Computed values

| formula | space group | case | method | remark | surface formation energy [J/m2] |
|---|---|---|---|---|---|
| Ni<sub>6</sub>Pt | R-3m, #166 | (11-20)-oriented surface, 5.1 Å thick film | GGA-PBEsol | - | 2.48 |
| Sn<sub>2</sub>PbK<sub>2</sub>Se<sub>4</sub> | C2/m, #12 | (010)-oriented surface, 6.2 Å thick film | LDA | doubtful: it includes the strain energy of another functional's geometry | 0.46 |
| AcSCl | F-43m, #216 | (110)-oriented surface, 22.1 Å thick film | GGA-PBEsol | - | 0.50 |
| MnZr<sub>4</sub> | I4/m, #87 | (101)-oriented surface, 8.9 Å thick film | r²SCAN | - | 2.03 |
| LiGdO2 | Pnma | (100) surface, 11.3 Å film | SevenNet-0 (machine-learned potential) | - | 1.12 |
| Sr<sub>3</sub>BaSb<sub>2</sub>O | I4mm, #107 | (100)-oriented surface, 5.0 Å thick film | r²SCAN | - | 0.61 |
| GeSc<sub>2</sub>Te<sub>4</sub> | I-4m2, #119 | (100)-oriented surface, 5.8 Å thick film | GGA-PBEsol | - | 0.27 |
| Zn<sub>2</sub>BaAsSb | P4/nmm, #129 | (100)-oriented surface, 9.7 Å thick film | optB88-vdW | doubtful: it includes the strain energy of another functional's geometry | 0.57 |
| CoSr<sub>3</sub>C<sub>3</sub>N<sub>3</sub> | P6<sub>3</sub>/m, #176 | (0001)-oriented surface, 8.0 Å thick film | GAM | doubtful: it includes the strain energy of another functional's geometry | 0.59 |
| NiCo | P-6m2, #187 | (11-20)-oriented surface, 3.7 Å thick film | PET-OMat-S (machine-learned potential) | - | 2.49 |
| AgMgBa | I4/mmm, #139 | (100)-oriented surface, 11.8 Å thick film | r2SCAN+SOC | - | 0.56 |
| Y<sub>3</sub>CBi | P4/mbm, #127 | (100)-oriented surface, 6.9 Å thick film | GGA-PBEsol | - | 1.12 |